First-principles data

Crystal & Space group & Case & Theory & Remark & Top optical phonon [cm-1] \\
\hline
RhRbCs$_2$Cl$_6$ & Fm$\bar{3}$m & - & DFT (PBEsol) & without LO-TO splitting & 330 \\
GeSb$_2$Se$_4$ & R$\bar{3}$m & -2.25% uniaxial strain along [0001] & r2SCAN+rVV10 & without LO-TO splitting & 209 \\
HgMg$_2$SSe$_2$ & P3m1 & - & N12 & without LO-TO splitting & 330 \\
BiMg$_2$CaAs & P3m1 & - & DFT (r2SCAN) & without LO-TO splitting & 267 \\
PtSnSe$_4$ & P2/m & - & DFT (PBEsol) & without LO-TO splitting & 212 \\
Mn$_3$PdB$_2$ & Fmm2 & - & DFT (PBEsol) & without LO-TO splitting & 554 \\
YLa$_5$O$_9$ & P31m & - & DFT (r2SCAN) & without LO-TO splitting & 524 \\
Hg$_2$Be$_3$Se$_3$Te$_2$ & Cm & - & DFT (PBEsol) & without LO-TO splitting & 510 \\